DFT results

Cu2HfS3 (P21/m), (100) surface, 18.1 Å film / GGA-PBEsol / electron affinity 4.53 eV
perovskite SmScO3, (100) surface, thickness t = 5.7 Å / HISS / electron affinity 2.15 eV
Sr4SbBr5 (C2/m, No. 12), (010) surface, thickness t = 9.2 Å / HISS / electron affinity 2.43 eV
GdZnPO (R-3m), (11-20) surface, 5.8 Å film / HSE06 hybrid DFT / electron affinity 2.66 eV
Sn3S4Se2 (R3), sheet, 1 layer / HSE06+D3 (remark: doubtful) / electron affinity 4.84 eV
In2Ga3AsSb4 (Imm2, No. 44), (010) surface, thickness t = 6.6 Å / HSE06 hybrid DFT / electron affinity 4.42 eV
Fr2AsOF5 (I4mm, No. 107), (100) surface, thickness t = 6.4 Å / TASK / electron affinity 0.41 eV
LiGaO2 (I-42d, No. 122), (110) surface, thickness t = 4.7 Å / GGA-PBEsol / electron affinity 3.37 eV
InAlBP3 (Imm2), (010) surface, 3.7 Å film / HSE06 hybrid DFT / electron affinity 3.56 eV
Cu2SnS3 (Imm2, No. 44), (010) surface, thickness t = 17.1 Å / HSE06 hybrid DFT / electron affinity 4.66 eV
ordered Sn0.5Ge0.25Si0.25 (P2_1/m, No. 11), (001) surface, H-passivated thin film, t = 20.9 Å / PBEsol+D3(BJ) / electron affinity 3.98 eV
Al2GeTe (I-42d), (110) surface, 14.8 Å film / r2SCAN meta-GGA / electron affinity 4.30 eV